With r²SCAN ΔSCF on r²SCAN+rVV10 geometries, we obtain for an N atom (in C6H18N3Sn; bonded to 2 C and Sn; one of 3 alike) of the adsorbed product of the step Ge-H* + Sn(NMe2)4 → Ge-Sn(NMe2)3* + HNMe2 on Ge(100)-(2×1) with the dangling bond of every dimer atom saturated by one H (coverage 0.78 per nm²) (remark: its lab check passed, but had no case like this; the product may have lower forms) a N 1s core-level binding energy (CLBE, from the surface's pre-adsorption vacuum level, aligned to one measured peak) of 402.15 eV. With r²SCAN+rVV10, we obtain for the band of the symmetric Hf-O stretch of OH bonded to two Hf (mixed with the antisymmetric Hf-O stretch of O bonded to four Hf; one mode per cell) at the reacting site after the step O-HfCl3* + H2O → O-HfCl2(OH)* + HCl (earlier: HfCl4 binds at O-H and loses Cl as HCl) on (-111) facet of monoclinic HfO2 hydroxylated to 2.3 terminal and 2.3 bridging OH sites per nm² (1.3 nm² cell) (remark: such values missed their lab check in r2SCAN+rVV10; the product may have lower forms; less sure, as it couples to atoms that were held) a ν̃_harm of 511 cm^-1 and a harmonic vibrational frequency upon H-to-D isotopic substitution of 500 cm^-1. Calculations on a Ga atom (bonded to 4 O; 3.89 Å from the defect) at an O vacancy (charge +2; the missing O was bonded to 2 Ga and 1 Zn; nearest metals Ga at 1.9 Å, Zn at 2.1 Å, Ga at 2.6 Å, Ga at 3.4 Å and Ga at 3.4 Å) in a-In–Ga–Zn–O with cation ratio In:Ga:Zn = 1:4:1 with r2SCAN (remark: not checked against measurements; a learned potential made the glass; includes a lasting rearrangement of the glass; without the cell's charged background, about 0.2 eV higher per unit of positive charge; with the core hole its sign may differ) yield an initial-state Ga 1s core-level binding energy shift relative to the Ga average in the defect-free film of -0.15 eV and a Ga 1s binding energy shift without final-state effects, relative to the same atom in the absence of the defect of -0.07 eV. Calculations on the band of the bend of OH bonded to two Al (the 3rd highest in wavenumber of 3 such; 2 modes per cell) at the reacting site after the step O-H* + SiPh(OMe)3 → O-SiPh(OMe)2* + MeOH on hydroxylated (0001) surface of α-Al2O3 at a bridging OH coverage of 15.3 nm⁻² (1.4 nm² cell) with r²SCAN+rVV10 (remark: such values missed their lab check in r2SCAN+rVV10; the product may have lower forms) yield an intensity-weighted ⟨ν̃_harm⟩ of 852 cm^-1 and a harmonic vibrational frequency upon H-to-D isotopic substitution of 648 cm^-1. With r²SCAN on PBEsol geometries, we obtain for randomly placed W atoms on Al sites in Al3Sc (space group Pm-3m) (5.8 per 100 lattice sites, or 8% of the Al sites) a density of states at the Fermi level of 0.36 states/(eV atom). With DD-RSH-CAM, we obtain for an interstitial N atom (N_i) in AlGaSb2 (space group P-4m2) (an ordered alloy) (remark: a lower state may be missing; a charge may not be stable; this method missed its lab check) a q_max (stable charge states) of 1 e. Calculations on the pre-reaction complex of the gas-phase ligand exchange MoHCl3 + AlH3 → MoH2Cl2 + AlH2Cl (triplet) with ωB97X-D3(BJ) yield a summed atomic spin populations Σρ_spin of the reactant 1 fragment of 1.93. With r2SCAN, we obtain for the B–La complex (B_Si–La_Hf) in hafnium(IV) silicate (HfSiO4) (space group I41/amd) (charge 0) (remark: such values missed their lab check) an initial-state O 1s BE shift vs. pristine bulk (one atom, 1.1 Å from defect center) of 2.86 eV, an O 1s core-electron binding energy shift ΔCEBE referenced to defect-free bulk (initial-state model, mean of 2 atoms at a distance of 2.4 Å from the defect centre) of -0.28 eV, an initial-state O 1s ΔBE referenced to the defect-free host (1 atom, distance to defect center 2.5 Å, algebraic minimum over 2 nonequivalent sites at that distance) of -0.06 eV, an initial-state O 1s core-level shift (CLS, binding-energy scale) from pristine bulk for one atom in the shell 2.5 Å from the defect center, higher in value of the shell's 2 site classes of 2.86 eV, an initial-state O 1s BE shift vs. pristine bulk (one atom, 2.6 Å from defect center) of -0.03 eV and an initial-state Si 2p BE shift vs. pristine bulk (one atom, 2.7 Å from defect center) of -0.23 eV.